Simulation summary

Ga2NAs [Pm] by DFT-PBEsol → average DOS within approximately ±0.4 eV of the Fermi level 0.097 states/eV per atom
ScGaAlN$_{3}$ [Imm2], -1% equibiaxial strain in (001) by DFT-PBE → static k value 53.3